First-principles data

At the DFT (PBEsol) level, rhombohedral Al7 Pd2 Y3 (space group R-3m) shows a density of states within about 0.4 eV of the Fermi level of 0.492 states/eV per atom.

At the optPBE-vdW level, monoclinic Fe1 I1 O2 (space group C2/m) shows a density of states within about 0.4 eV of the Fermi level of 0.683 states/eV per atom and a largest spin moment on one atom of 3.642 μB.

At the DFT (PBEsol) level, Lu2Rh5B4 (space group Fmmm) shows a density of states within about 0.4 eV of the Fermi level of 0.311 states/eV per atom.

At the r2SCAN meta-GGA level, Pt2Zn4GaSi (space group P-6m2) shows a density of states within about 0.4 eV of the Fermi level of 0.157 states/eV per atom.

At the mBEEF level, TaCu6Al5 (space group Cmmm) (+1.6% biaxial strain in the (001) plane) shows a density of states within about 0.4 eV of the Fermi level of 0.392 states/eV per atom.

According to r2SCAN+rVV10, VMoPt14 (space group Imm2) has a density of states within about 0.4 eV of the Fermi level of 1.217 states/eV per atom.

According to r2SCAN meta-GGA, orthorhombic Cl5 Cs1 F1 Tc1 Tl1 (space group Imm2) has a density of states within about 0.4 eV of the Fermi level of 0.884 states/eV per atom.

According to DFT (PBEsol), orthorhombic Se4 Ti1 Zr3 (space group Fdd2) has a density of states within about 0.4 eV of the Fermi level of 0.451 states/eV per atom.

At the GFN1-xTB (tight binding) level, orthorhombic S4 Se4 Ta1 W3 (space group Imm2) (-0.8% isotropic strain within the (010) plane) shows a density of states within about 0.4 eV of the Fermi level of 0.455 states/eV per atom.

According to SOGGA, FeCo2B (space group Pnma) has a density of states within about 0.4 eV of the Fermi level of 0.935 states/eV per atom, a spin polarisation near the Fermi level of -50.80 % and a largest spin moment on one atom of 2.292 μB.

According to SCAN+rVV10, orthorhombic Ag2 Mg1 Se4 Te1 (space group Imma) (Imma ordering, 62% unlike pairs) has a density of states within about 0.4 eV of the Fermi level of 0.391 states/eV per atom.

According to DFT (PBEsol), triclinic Bi1 S4 Tl2 Y1 (space group P-1) has a density of states within about 0.4 eV of the Fermi level of 0.297 states/eV per atom and an energy relative to the P2/m order with 46% unlike pairs of 158.9 meV/atom.

At the DFT (PBEsol) level, monoclinic C1 Cr1 Hf1 N1 (space group P21/c) (remark: doubtful: it relaxed to a cell whose proportions differ from the given one's by over 8%) shows a density of states within about 0.4 eV of the Fermi level of 0.501 states/eV per atom, a spin polarisation near the Fermi level of 11.33 %, a highest zone-centre vibration of the computed cell of 733.5 cm⁻¹, a largest spin moment on one atom of 0.967 μB and an energy relative to the I-4m2 order of -21.87 meV/atom.

According to r2SCAN meta-GGA, orthorhombic Al3 Au2 Ga1 Mn2 Rh4 Ti4 (space group Fmm2) (-1.5% uniaxial strain parallel to [010]) has a density of states within about 0.4 eV of the Fermi level of 0.381 states/eV per atom, an energy relative to the unstrained cell of 2.012 meV/atom and a uniaxial stress, positive in tension of -3.004 GPa.

According to r2SCAN+D3(BJ), trigonal C2 P2 Ti3 V1 (space group P-3m1) (+3.6% uniaxial strain parallel to [0001]) has a density of states within about 0.4 eV of the Fermi level of 0.435 states/eV per atom, an energy relative to the unstrained cell of 14.54 meV/atom and a uniaxial stress, positive in tension of 10.50 GPa.

At the DFT (PBEsol) level, CrAl2S4 (space group P-1) shows a density of states within about 0.4 eV of the Fermi level of 0.240 states/eV per atom and a largest spin moment on one atom of 3.255 μB.